DFT results

protolytic cleavage of a ligand from Co(CH2CHCH2)(CO)3 by HN(CH3)2 yielding Co(N(CH3)2)(CO)3 and CH3CHCH2 in the gas phase | ωB97X-D3(BJ) | distance between the Co and C atoms of the reacting bond in the first reactant 1.99 Å | MBO of the reacting Co–C bond in reactant 1 1.93 | Hirshfeld partial charge on the Co atom of the first reactant -0.02 e | second reactant's reacting H–N bond length 1.01 Å | Mayer bond order of the reacting H-N bond in the second reactant 0.98